First-principles data

r²SCAN gives fcc Rh Σ11 (113)[1-10] symmetric tilt grain boundary containing Cu solute (1 solute atom per 0.84 nm²) (remark: not checked against measurements) an E(solute at its most stable site on either fracture surface) − E(solute on a substitutional site in bulk Rh) of -0.55 eV.
r²SCAN gives Ru at the Rh/β-Si<sub>3</sub>N<sub>4</sub> coincidence phase boundary, (111) plane of Rh against (0001) plane of β-Si<sub>3</sub>N<sub>4</sub> (1 solute per 1.56 nm², 25:3 surface unit cell match, twist angle 30°, Si<sub>3</sub>N<sub>4</sub> strain 2% and 2%) (remark: not checked against measurements; an idealized interface, with no sites tried inside the Si3N4; the host has moments that may be an artifact; includes a transfer of charge that parted faces wouldn't have) a free-surface segregation energy of a substitutional solute in bulk rhodium, segregated to the Si<sub>3</sub>N<sub>4</sub> fracture surface (negative if bound) of 2.09 eV.
r²SCAN predicts that S at the Rh(111)/TiN(111) coincidence interface with N-terminated TiN (1 solute per 1.00 nm², 16:13 surface unit cell match, twist angle 13.9°, TiN strain -0.4% and -0.4%) (remark: not checked against measurements; an idealized interface, with no sites tried inside the TiN; the host has moments that may be an artifact) has a surface segregation energy, substitutional solute in bulk Rh to the Rh fracture surface, negative if bound of -3.52 eV.